* Cu2SO4 (space group C2/c): r²SCAN hole mass (at 3° from the normal to the ab plane) 2.5 m_e, hole mass (at 3° from a) 4.3 m_e, hole mass (along b) 6.9 m_e
* BiRuO5 (space group P1): r²SCAN+rVV10 hole mass (at 21° from the normal to the bc plane) 2.3 m_e, hole mass (at 18° from b) 9.6 m_e